Simulation summary

| Compound | Symmetry | Case | Method | ε⊥ (normal to the (11-20) plane) [%] |
|---|---|---|---|---|
| B2NP | R3m, No. 160 | +0.8% biaxial strain parallel to (11-20) | GGA-PBEsol | -0.324 |
| MnFe2Al intermetallic | R-3m, No. 166 | +2% biaxial strain parallel to (11-20) | LDA | -1.198 |
| CsO3Cl | R3m | -1.5% biaxial strain in the (11-20) plane | GGA-PBE | 1.085 |
| In2NAs | R3m, No. 160 | +1.5% biaxial strain parallel to (11-20) | GGA-PBE | -1.300 |
| VNbCN | P3m1, No. 156 | +3% biaxial strain parallel to (11-20) | GGA-PBE | -1.690 |
| indium oxide | P3_121, No. 152 | -0.5% biaxial strain parallel to (11-20) | r²SCAN | 0.459 |
| 2H delafossite copper indium oxide | - | +1.6% biaxial strain parallel to (11-20) | GGA-PBEsol | -1.589 |
| Hf2Si3C5 | P3m1, No. 156 | +3% biaxial strain parallel to (11-20) | GGA-PBEsol | -1.524 |
| Zn2AsBr | P3m1, No. 156 | +1.5% biaxial strain parallel to (11-20) | LDA | -1.215 |
| In6As5Sb | P3m1 | -3% biaxial strain in the (11-20) plane | GGA-PBEsol | 2.467 |
| Sn4GeSTe4 | R3m | +3% biaxial strain in the (11-20) plane | GGA-PBE | -1.702 |
| ZrWC | P3m1 | -0.75% biaxial strain in the (11-20) plane | r²SCAN | 0.558 |